DFT results

Task: estimate the r2SCAN+rVV10 result for RuO4 adsorbed on clean TiC(100) (A = 1.21 nm² per cell) (remark: a structure isn't fully relaxed).
Answer: shortest distance from the molecule's Ru to the surface's C 1.81 Å, shortest distance from the molecule's O to the surface's Ti 1.85 Å, elongation of the molecule's most stretched Ru-O bond on adsorption 13 % and net Bader charge of the adsorbed molecule -2.00 e